Simulation summary

Formula  Space group  Functional  Remark  Effective mass of electrons [mₑ]
CuScGeS4  I-4  PBEsol  -  1.15
Na2MgCdAs2  P-4m2  PBEsol+D3(BJ)  -  0.05
CdSbBr  P21/m  optB88-vdW  -  0.17
LiInGe2O6  R3  PBEsol  -  0.26
Sc2S2Te  Immm  TASK  -  0.84
CsNbS3  Amm2  HSE06  -  0.73
Na2LiVS2Se2  P2  r2SCAN+D3(BJ)-ATM  -  2.26
Zn4GeSe5  I4  r2SCAN  -  0.25
La2GeTiO6  R-3  PBEsol  -  0.72
Pb3S2BrCl  Cm  PBEsol  -  0.30
Zr3PtS4Se2Te2  P1  BEEF-vdW  -  0.59
Cs2SrPb2Se2S2  C2/m  mBJ  doubtful  0.54
Ba3TiZr2O9  P-3m1  PBEsol  -  0.60
Ba3Al4O9  R-3m  r2SCAN+rVV10  -  0.91
SnHfS4  R3m  r2SCAN+D3(BJ)  -  1.36
RbAuClF2  C2/m  MGGAC  doubtful  5.25
RbCdP  P4/nmm  mBJ  -  0.31
ScInAlN3  P-3m1  LDA  -  0.39
RbLiTe  P-6m2  WC  -  0.22
SrCaNI  P-3m1  TM  -  0.71
LaBiAl2O6  I4mm  PBEsol+D3(BJ)  -  0.33
SrPtO3  Cmcm  mBJ  doubtful  1.23
SrCaNH  R3m  r2SCAN-L  -  0.71
MgCd2ZnSO3  Pm  rMS-RPBEl  -  0.19